{"formula": "LaAlO₃ (lanthanum aluminate)", "sg": "#74", "observed": "LaAlO3 (perovskite, R-3c): band gap 5.6 eV", "xc": "GW (G0W0@r2SCAN)", "calculated Eg [eV]": 5.74}
{"formula": "rubidium copper titanium sulfide Rb₃CuTiS₄", "sg": "#5", "xc": "DFT (LDA)", "D_calc [g/cm³]": 3.25}